At the PBEsol level, orthorhombic ordered Sn₀.₅Si₀.₅O₂ (space group Cmmm, no. 65) shows a formation energy per atom of -2.15 eV/atom.